Simulation summary

PET-MAD-S 1.6 (machine-learned potential) run on ordered Hf₀.₅Zr₀.₅As₀.₅P₀.₅ (P6̄m2) (remark: without LO-TO splitting) finished: maximum zone-center phonon frequency (no LO-TO splitting) = 388 cm⁻¹
rVV10 run on C₁₄H₁₄N₄O₆ (P1̄), uniaxial strain ε = +2.4% along [010] finished: average electron effective mass = 4.58 m_0